Simulation summary

ZnInPO (Pmc21); SCAN+rVV10 (remark: doubtful: it includes the strain energy of another functional's geometry); formation energy from the elements: -0.85 eV/atom
PdSi3P4 (I-42m), B dopant on a Si site (site 2 of 2), 1 in 12; MACE-MPA-0+D3(BJ) (machine-learned potential); substitution energy E_sub: -0.01 eV
Au2Ag3 (I4/mmm), Cd dopant on an Ag site (next to 8 Ag and 4 Au), 1 in 15; hybrid DFT (HSE06); substitution energy E_sub: -0.36 eV
TiCoGe (Pnma), (100) slab, 6.1 Å film; r2SCAN+rVV10; WF: 3.22 eV
TiW8 (I4/mmm); DFT (r2SCAN); unit-cell edge length a: 9.514 Å; c lattice constant: 3.165 Å; calculated density: 17.60 g/cm³; average distance from each atom to its closest neighbor: 2.730 Å; shortest interatomic distance: 2.712 Å
PtNi2Ga (I-4m2), (100) surface, 5.6 Å film; DFT (LDA); WF: 5.23 eV
Ta2Nb2Se3S3 (Pm); DFT (PBEsol); bulk modulus: 94 GPa
Cd6MgMnS4Se4 (P2/m); vdW-DF2; magnetic moment: 0.30 Bohr magnetons per atom
CaLaNi4In2 (Pmm2); DFT (PBEsol); electronic density of states near the Fermi level (within about 0.4 eV): 0.742 states/eV per atom
Ba4SrMg3Si4 (Pm); DFT (r2SCAN); bulk modulus: 30 GPa
CaPb2O2Cl2 (C2/m), two-dimensional crystal, 1 layer; rVV10; energy of cleavage: 0.41 J/m2
AgCd2AlSe4 (I-42m); PET-MAD-S 1.6 (machine-learned potential); formation energy from the elements: -0.76 eV/atom
Ba4N4ClF (C2); DFT (r2SCAN); calculated density: 4.945 g/cm³; average distance from each atom to its closest neighbor: 2.130 Å; unit-cell edge length a: 14.89 Å; lattice parameter b: 4.311 Å; c lattice constant: 7.074 Å; conventional unit cell angle β: 102.7 °
Sb4SeTe5, two-dimensional crystal; DFT (PBEsol); conduction band minimum below the vacuum level: 4.39 eV
Cs2YbCl4 (I4/mmm); DFT (r2SCAN); bulk modulus: 22 GPa
NbPt6Sn (P4/mmm); MS-B86bl; electronic density of states near the Fermi level (within about 0.4 eV): 0.602 states/eV per atom